{"compound": "Al3Np", "space_group": "Pm-3m", "system": "Zr_{Np}, 1 in 8", "method": "PBEsol", "remark": "not the ground state", "cell parameter a [angstrom]": 4.193, "average nearest-neighbor distance at the 12-coordinate dopant site [angstrom]": 2.943, "ΔV/V (per-atom volumes) [%]": -1.395}